crystal; space group; case; theory; theoretical band gap [eV]
tetragonal ordered Mg₀.₅Hg₀.₅S; P4̄m2, No. 115; -3% uniaxial strain along [001], other dimensions held; PBEsol; 1.1